α-cristobalite SiO2(101) slab terminated by 4.9 single Si–OH groups per nm² of surface, etch step (*O)3Si(SH) + H2O(g) → (*O)2Si(OH)(SH) + *OH (H2O breaking the Si-O back bond), in-plane cell area of 1.63 nm² / HSE06-D3(BJ)//r²SCAN+rVV10 with a ωB97M-V cluster correction (remark: r2SCAN+rVV10 missed its lab check on barriers) / activation barrier (from the adsorbed state) 2.05 eV
bixbyite Y2O3, fluorine-aluminum pair (F_{O}–Al_{Y}), most stable configuration of each charge state / r²SCAN (remark: not checked against measurements) / lowest principal value of the elastic dipole (positive if it expands the crystal) (charge +1, Fermi level at the valence band top) -13.7 eV / middle principal value of the elastic dipole (positive if it expands the crystal) (charge +1, Fermi level at the valence band top) -13.0 eV / highest principal value of the elastic dipole (positive if it expands the crystal) (charge +1, Fermi level at the valence band top) -9.7 eV
zinc-blende GaAs (F-43m), Ga on As's site next to interstitial Li, charge -1, atom: Ga with 4 Ga at 2.34 to 2.41 Å and 1 Li at 2.43 Å, part of the defect / r²SCAN ΔSCF (remark: such values missed their lab check, which had only other elements; one k-point can split like atoms by about 0.3 eV) / core-level Ga 2p binding-energy shift (relative to the perfect crystal) -1.81 eV / initial-state part of the Ga 2p shift (relative to the perfect crystal) -1.42 eV / final-state (screening) part of the Ga 2p shift (relative to the perfect crystal) -0.39 eV
the reaction HCOOH* → CHOH* + O* on Ru(0001) precovered with 1.3 hfac per nm², 1.59 nm² cell, hfac: hexafluoroacetylacetonate / harmonic transition-state theory on r²SCAN+rVV10//rev-vdW-DF2 (remark: the same calculation in rev-vdW-DF2 missed its lab check on clean surfaces' barriers; any barrier to entering the layer is left out) / log10 of the reaction probability per collision from the gas (300 °C, if the layer doesn't block it) -2.5
wurtzite BeO with Zn on 4.17% of the cation sites, stress-free, one quasi-random Be46Zn2O48 cell, uniform polarization reversal through the layered hexagonal structure / r²SCAN (remark: not checked against measurements) / switching barrier 264.7 meV per formula unit / energy of the reversed state relative to the start, with the dopants left in place 0.0 meV per formula unit
In-Ga-Zn oxide (amorphous, 2:1:3 metal atomic ratio), O atom (bonded to 2 In and 2 Zn; 3.66 Å from the defect) at an O vacancy (charge +2; the missing O was bonded to 3 In and 1 Ga; nearest metals In at 2.2 Å, In at 2.3 Å, In at 2.5 Å, Ga at 2.6 Å and Ga at 3.1 Å) / r²SCAN (remark: such values missed their lab check; a learned potential made the glass; the sign means little, as η is near 1) / quadrupole coupling C_Q of ¹⁷O 2.95 MHz / field-gradient asymmetry η 0.97
beta-Ga2O3, rhodium substitutional on gallium (Rh_{Ga}), octahedral Ga site, neutral charge state, defect concentration 1 × 10²⁰ cm⁻³ / HSE06 (partly with r²SCAN force constants) + T-matrix and Boltzmann transport (remark: the same calculation in r2SCAN missed its lab check; the longest shear waves are probably too slow) / mean phonon-defect scattering rate from the force-constant change alone (1 THz) 0.095 ns⁻¹
CH3CH2OH(a) → CH3CHOH(a) + H(a) on the Mo(110) surface with a preadsorbed chlorine density of 8.9 atoms/nm², A = 1.12 nm² / harmonic transition-state theory on RPBE//rev-vdW-DF2 (remark: the layer rearranges into a higher form than its reference, and a lower one may exist; only an estimate, as no saddle converged; the reactant is unbound in this method, so this means little) / log10 of the forward rate constant in s⁻¹ (200 °C) -15.5 / log10 of the forward rate constant in s⁻¹ (300 °C) -11.0 / log10 of the forward rate constant in s⁻¹ (400 °C) -7.9
amorphous In-Zn oxide (In:Zn = 1:3), In atom (bonded to 6 O; 3.99 Å from the defect) at an O vacancy holding two H (charge 0; as two H on metals; the missing O was bonded to 3 In and 1 Zn; nearest metals In at 1.7 Å, Zn at 2.3 Å, In at 2.4 Å, In at 2.7 Å and In at 3.6 Å) / r²SCAN (remark: not checked against measurements; a learned potential made the glass; with the core hole its sign may differ) / initial-state In 1s binding-energy shift (relative to its element's mean in the defect-free film) -0.44 eV / initial-state In 1s binding-energy shift (relative to the same atom without the defect) 0.13 eV
ordered Sc0.125Al0.875N (Cm), cadmium substitutional on scandium (Cd_{Sc}), ordered phase of the alloy / r²SCAN with HSE06 band edges (remark: this method missed its lab check) / highest stable charge 1 e / lowest stable charge -1 e
reaction TiCpCl3* → TiCpCl2* + Cl* on Al-terminated Al3Ti(110) precovered with 17.1 H per nm², A = 1.4 nm² / optB88-vdW//rev-vdW-DF2 (remark: the same calculation in rev-vdW-DF2 missed its lab check on clean surfaces' barriers; the layer rearranges into a higher form than its reference, and a lower one may exist; the search may have missed a lower arrangement of the layer; it binds differently on the clean surface) / energy of the transition state less that on the clean surface, both relative to the gas -0.24 eV
bixbyite In2O3 (Ia-3), zinc-nitrogen pair (Zn_{In}–N_{O}), charge +3, C1 symmetry, local vibrational mode: the highest of 3 / r²SCAN (remark: its lab check passed, but had no case like this) / isotope shift of the harmonic wavenumber (¹⁵N in place of ¹⁴N at the defect's N) -21.0 cm-1